Within r²SCAN+D3(BJ), the neutral S vacancy (site 3 of 3) in a sheet of Sn<sub>4</sub>TeS<sub>7</sub> (36-atom simulation cell) (remark: doubtful) is found to have a work function Φ of 5.03 eV. Bi substituting for Se (site 2 of 3) in SrPSe3 (space group P21/c) (1 in 24) was studied in RS-DDH (remark: doubtful), where its computed widest DOS gap near the Fermi level E<sub>F</sub> equals 1.309 eV. ZnCuMo2O8 (space group P-1) was studied in MACE-MPA-0 (machine-learned potential), where its Θ<sub>D</sub> (elastic) equals 335.5 K. Within r²SCAN+D3(BJ), a substitutional Sn impurity at the Sb site in SbSeCl (space group R-3m) (1 of 8 replaced) is found to have a lattice parameter along the a axis of 4.007 Å, a c of 36.57 Å, a mean dopant-site bond length (CN = 6) of 2.744 Å and a relative change in mean atomic volume of 0.320 %. Within DFT-PBEsol, a SrScAgTe<sub>3</sub>(001) slab (space group P2<sub>1</sub>/m) (9.5 Å slab) is found to have a computed E<sub>g</sub>^dir of 0.831 eV. Within r²SCAN+rVV10, the neutral O vacancy (site 3 of 4) in CuI<sub>2</sub>O<sub>6</sub> (space group P2<sub>1</sub>/m) (36-atom simulation cell) is found to have a net magnetic moment of the simulation cell (spin only) of 4 Bohr magnetons and a highest spin magnetic moment among all atomic sites of 0.710 Bohr magnetons. a MgCd<sub>3</sub>S<sub>3</sub>Se(010) slab (space group Cm) (6.2 Å slab) was studied in DFT-HSE06, where its avg. NN distance r<sub>NN</sub> equals 2.467 Å, its extent of the slab's atomic coordinates along the surface normal equals 4.645 Å and its shortest interatomic distance equals 2.377 Å. FeCoSi (space group P-62m) was studied in DFT-r2SCAN (remark: without LO-TO splitting), where its maximum zone-center phonon frequency (no LO-TO splitting) equals 493 cm⁻¹.